Simulation summary

Within PBEsol, a freestanding sheet of CrFeBr6 (+0.8% biaxial strain in its plane) (remark: not the ground state) is found to have a VBM depth below vacuum of 6.3 eV.
Within r2SCAN, grattarolaite (Fe3PO7) [R3m, No. 160] (remark: not the ground state; without LO-TO splitting) is found to have a maximum zone-center phonon frequency (no LO-TO splitting) of 1047 cm^-1.
GeSi2N4 [Pm] (-2% biaxial strain in the (001) plane) was studied in PBE, where its unit-cell edge length a equals 7.654 Å, its lattice parameter b equals 2.935 Å, its c-axis length equals 7.886 Å, its ρ equals 3.950 g/cc, its mean nearest-neighbor separation equals 1.753 Å and its shortest Ge–neighbor distance in the first coordination shell equals 1.810 Å.
Ta2S5 [Cmmm, No. 65] (at 3 GPa) was studied in LDA, where its electronic DOS in a window of about ±0.2 eV centered on the Fermi energy equals 0.539 states/eV per atom.
Within PBE, alpha-cristobalite GeO2 [P41212, No. 92] is found to have a ρ of 3.662 g/cc, a mean nearest-neighbor separation of 1.765 Å, a unit-cell edge length a of 5.096 Å, a c-axis length of 7.307 Å and an avg. NN distance at the Ge site (4 neighbors) of 1.767 Å. Experimentally, it has a = 4.99, c = 7.06 Å (α-cristobalite type). Experimentally, GeO2 (phase not stated) has a density of 4.25 g/cm³.
GeTiCSn [P3m1, No. 156] was studied in LAK (remark: doubtful: it includes the strain energy of another functional's geometry), where its ΔEf equals 0.6 eV atom⁻¹.
Within LDA, TaV2CN2 [P3m1] is found to have an electronic DOS in a window of about ±0.2 eV centered on the Fermi energy of 0.530 states/eV per atom.
HgMnTe2 [P-4m2] (-0.75% biaxial strain in the (001) plane) was studied in PBE, where its highest spin magnetic moment among all atomic sites equals 4.085 μ_B, its ΔE vs. the undeformed cell equals 0.438 meV per atom and its mean biaxial stress (tension positive) equals -0.266 GPa.